r²SCAN+rVV10 gives ScZn$_{2}$SbS$_{6}$ (space group R3) (remark: doubtful) a CBM effective mass of 0.68 m_0.